Calculated properties

With r²SCAN+rVV10 shifted to the HSE06 gap, we obtain for CsKAuP in P2₁/m a refractive index at 589 nm (at 31° from a) of 2.52, a refractive index at 589 nm (at 50° from c) of 3.22 and a refractive index at 589 nm (along b) of 3.65.
Calculations on RbAg2AuSe2 in Pnnm with r²SCAN+rVV10 yield a calculated least direct gap with spin-orbit coupling of 1.19 eV.
With r2SCAN, we obtain for Mg₂NiZn₂ in Ibam a field gradient Vzz (Mg) of -1.10 ×10²¹ V/m², a field gradient's asymmetry (Mg) of 0.50, a quadrupole coupling size (Mg) of 5.28 MHz, a highest NQR line (Mg) of 1.52 MHz, a field gradient Vzz (Ni) of -4.29 ×10²¹ V/m² and a field gradient's asymmetry (Ni) of 0.30.
Calculations on Zn₂P₃Cl in C2/c with r2SCAN yield an electron mass (at 11° from [10−1]) of 0.30 m_e, an electron mass (at 12° from [101]) of 0.36 m_e and an electron mass (along b) of 1.1 m_e.
With r2SCAN, we obtain for HfGa2Al8 in Immm a resistivity times mean free path along worst axis of 13.0 ×10⁻¹⁶ Ω m².
Calculations on Y₂Ir₄Ga₃Sn in P4̄m2 with r2SCAN yield a states at the Fermi level per eV per atom of its element (Y 4d) of 0.50, a states at the Fermi level per eV per atom of its element (Ir 5d) of 0.36, a states at the Fermi level per eV per atom of its element (Ga 4s) of 0.048, a states at the Fermi level per eV per atom of its element (Ga 4p) of 0.28, a states at the Fermi level per eV per atom of its element (Sn 5s) of 0.038 and a states at the Fermi level per eV per atom of its element (Sn 5p) of 0.42.
With r2SCAN, we obtain for La2Zn3Ge6 in Cmcm an interband ε2 (0.5 eV) of 21, an interband ε2 (0.75 eV) of 18, an interband ε2 (1 eV) of 21, an interband ε2 (1.25 eV) of 24, an interband ε2 (1.5 eV) of 28 and an interband ε2 (2 eV) of 30.
Calculations on CdThTeO₆ in P3̄1c with r2SCAN yield a mean electron effective mass of 0.58 electron masses.
Calculations on Mg2HfTaN4 in P2/m with r2SCAN yield a reflectance (450 nm) of 21 %, a reflectance (550 nm) of 12 %, a reflectance (633 nm) of 7 % and a reflectance (650 nm) of 8 %.
Calculations on Y₂Ru₃Ge₅ in Ibam with r2SCAN yield a formation energy of -0.68 eV per atom.
With r2SCAN, we obtain for Rb2KTl3F6 in C2/m a hole mass (along b) of 3.2 m_e, a hole mass (at 29° from [101]) of 4.2 m_e and a hole mass (at 13° from [10−1]) of 20 m_e.
With r2SCAN, we obtain for MgAg₂ in Cmcm a volume of 17.7 Å³ per atom.
Calculations on Tl2Y2HfSe6 in C2/m with r²SCAN+rVV10 yield a field gradient Vzz (Tl) of -7.10 ×10²¹ V/m², a field gradient's asymmetry (Tl) of 0.04, a field gradient Vzz (Y) of 0.74 ×10²¹ V/m², a field gradient's asymmetry (Y) of 0.25, a field gradient Vzz (Hf) of -2.78 ×10²¹ V/m² and a field gradient's asymmetry (Hf) of 0.49.
Calculations on RbCdHfF₇ in Cmcm with r2SCAN yield a calculated least direct gap of 6.02 eV and a calculated band gap with spin-orbit coupling of 6.02 eV.
With r2SCAN, we obtain for Hf2ZrInN in P4/mmm a quadrupole coupling size (Zr) of 39.0 MHz, a highest NQR line (Zr) of 11.7 MHz, a field gradient Vzz (In) of 3.54 ×10²¹ V/m², a field gradient's asymmetry (In) of 0.00, a quadrupole coupling size (In) of 66.1 MHz and a highest NQR line (In) of 11.0 MHz.
With HSE06, we obtain for NaGaSeS in Cc a calculated band gap of 3.28 eV.
With r2SCAN, we obtain for ScPd₆Au in P4/mmm an interband ε2 (3 eV) of 15 and an interband ε2 (5 eV) of 5.8.
With r2SCAN, we obtain for Y₄Ge₇ in C222₁ a volume of 21.4 Å³ per atom.
Calculations on LaYZn₂Ga₂ in P3m1 with r2SCAN yield an elastic constant (C11) of 153 GPa, an elastic constant (C12) of 40.7 GPa, an elastic constant (C13) of 45.9 GPa, an elastic constant (C33) of 99.9 GPa, an elastic constant (C44) of 65.6 GPa and an elastic constant (C14) of 2.2 GPa.
Calculations on CsHg(NO₃)Cl₂ in P6₃/mmc with r2SCAN yield a volume of 21.9 Å³ per atom.
Calculations on RuP₂O₇ in P1̄ with r2SCAN yield a shear modulus of 41.4 GPa, a Young's modulus of 104 GPa, a Poisson ratio of 0.25, a density of 3.63 g/cm³, a hydrostatic bulk modulus of 55.5 GPa and a universal anisotropy index of 3.4.
Calculations on ScAgGe in Pnma with r2SCAN yield a formation energy of -0.59 eV per atom.
With r2SCAN, we obtain for TiMnSi in P6̄2m a site moments (Ti) of -0.52 μB and a site moments (Mn) of 3.07 μB.
With r2SCAN, we obtain for La₄RuPd₃ in Pmm2 a states at the Fermi level of 0.63 per eV per atom.